Computed values

Q: What does DFT (r2SCAN) give for Ta6PtSn (space group Pm-3)?
A: The mean net atomic charge of Ta from Bader analysis is 0.50 e, the mean net atomic charge of Pt from Bader analysis is -2.07 e and the mean net atomic charge of Sn from Bader analysis is -0.93 e.

Task: estimate the hybrid DFT (HSE06) result for V25O32 (space group P1).
Answer: highest V on-site moment magnitude within atom-centered spheres 2.14 μ_B

Q: What does r²SCAN+U give for Cs2NaMoF6 (space group Fm-3m)?
A: The on-site magnetic moment m_Mo is 1.76 μ_B and the on-site magnetic moment m_F is 0.03 μ_B.

Task: estimate the DFT (r2SCAN) result for MnGeO (space group Pmn2_1).
Answer: ρλ along the worst axis 83.1 ×10⁻¹⁶ Ω m² and spin polarisation of the current -2 %